Ca3Mg5C16 in Fmmm, #69 was studied in PBEsol, where its formation energy equals 0.35 eV/atom. Ti12Al2SnPb in P3m1 was studied in optB88-vdW (remark: doubtful: it includes the strain energy of another functional's geometry), where its formation energy equals -0.19 eV/atom. Within AM05, TaCu3 in P4/mmm, #123 is found to have a N(E) within ~0.4 eV of E_F of 0.606 states/eV per atom. Within r2SCAN, a neutral Rb-site vacancy (V_Rb) in ordered Cs1.5Rb0.5CuP in Pm, #6 (supercell of 32 atoms) (remark: doubtful: the moment doesn't fit the electron count, so bands are partly filled on this k-mesh) is found to have a total spin moment per cell of 0.784 Bohr magnetons and a maximum site-projected spin moment of 0.042 Bohr magnetons. Within PBEsol, the (001) surface of B-Ta2O5 in C2/c (13.4 Å film) is found to have an E_surf of 1.69 J m-2. CaMg3F8 in Immm, #71 was studied in PBE0, where its average volume per atom equals 12.2 Å3/atom. Ca3Zn2Ge4 in C2/m, #12 was studied in r2SCAN, where its formation energy equals -0.56 eV/atom. Within PBEsol, a neutral In-site vacancy (V_In) (next to 4 In and 8 Ti) in Ti5In3 in Cmmm, #65 (In-rich limit, 32-atom supercell) is found to have an E_form of 2.03 eV. A neutral Rb vacancy (17-fold site) in Rb2ZnAsH in P21/m (30-atom cell) was studied in r2SCAN, where its total spin moment per cell equals 1 Bohr magnetons and its maximum site-projected spin moment equals 0.116 Bohr magnetons. Within PET-OMAD-S+D3(BJ) (machine-learned potential), Sb at the Te position (Sb_Te) (next to 1 Ga and 2 In) in ordered In0.125Ga0.875Te0.25Se0.75 in P1, #1 (1 of 4 replaced) is found to have a ΔE_sub of 1.00 eV. Within HSE06, P substituting for O (next to 1 Ni and 2 W) in NiWO4 in P2/c (1 in 16) (remark: not the ground state) is found to have a theoretical E_LUMO − E_HOMO of 1.191 eV, a total spin moment per cell of 7 Bohr magnetons and a maximum site-projected spin moment of 1.740 Bohr magnetons. Within PET-OMat-S (machine-learned potential), SrAg3Ga2 in C2/m, #12 is found to have an average volume per atom of 22.0 Å3/atom.